Calculated properties

Au₆Sb₃Se₂Te (No. 8) by PET-OMAD-S (machine-learned potential) => volume per atom 22.1 Å3/atom
I₆K₂ScTl (No. 146) by LDA => volume per atom 40.2 Å3/atom
B2 AlPd, (001) biaxial strain, ε = +2.4% by GGA-PBEsol (remark: doubtful: the k-mesh, or the interpolation on it, may be too coarse) => volume per atom 14.3 Å3/atom
Ag₂O₇P₂ (No. 12) by r²SCAN => volume per atom 12.7 Å3/atom
MoPt3Zn2 (P4/mmm) by r2SCAN+D3(BJ)-ATM => volume per atom 14.4 Å3/atom
NaAgZnSnS4 (I-4) by vdW-DF-cx => volume per atom 23.5 Å3/atom
Ga₂HgSe₂ (No. 166) by GGA-PBEsol => volume per atom 26.3 Å3/atom
HfTiMnNi (P4mm) by GGA-PBEsol => volume per atom 14.1 Å3/atom